Formula & Space group & System & Functional & Remark & Result \\
\hline
Pt & Fm-3m & interstitial S, another low site, S next to 6 Pt, 1.97 Å from the nearest ideal Pt site & RPBE on rescaled r2SCAN geometries & not checked against measurements; run without spin, though r2SCAN would give the crystal moments; the small cell strains the interstitial, raising its energy & energy relative to the most stable r2SCAN site (S with 4 Pt neighbors) excluding zero-point energy 0.08 eV \\
RhSi & Pnma & interstitial Ar, another low site, Ar takes a site of Si and pushes that atom out, Ar next to 6 Rh and 1 Si, host Si displaced off the lattice sites, 0.51 Å from the nearest ideal Si site & r2SCAN+rVV10 on rescaled r2SCAN geometries & not checked against measurements; the small cell strains the interstitial, raising its energy & energy relative to the most stable r2SCAN site (Ar with 4 Rh and 3 Si neighbors, host Si displaced off the lattice sites) excluding zero-point energy 0.15 eV \\
Pd & Fm-3m & interstitial I, another low site, I next to 7 Pd, 1.79 Å from the nearest ideal Pd site & r2SCAN+rVV10 on rescaled r2SCAN geometries & not checked against measurements; run without spin, though r2SCAN would give the crystal moments; the small cell strains the interstitial, raising its energy & energy relative to r2SCAN's most stable site (I next to 10 Pd, host Pd displaced off the lattice sites), without zero-point energy 0.09 eV \\
TaN & P-62m & interstitial C, another low site, C takes a site of N and pushes that atom out, C next to 5 Ta, host N displaced off the lattice sites, 0.02 Å from the nearest ideal N site, displaced host atom 3.9 Å away & r2SCAN & not checked against measurements; the lowest interstitial has a host atom off its site, which may take a high barrier to reach & energy relative to r2SCAN's most stable site (C next to 5 Ta, host N displaced off the lattice sites), without zero-point energy 0.04 eV \\